Simulation summary

According to DFT-PBE, tetragonal ZrTaCoSi₂ (space group I4̄m2, tetragonal) has a density of electronic states g(E) within roughly 0.2 eV on either side of the Fermi level of 0.663 states/eV per atom, a spin polarisation in the vicinity of the Fermi level of -1.67 % and a largest local magnetic moment (spin contribution) of 1.123 μ_B.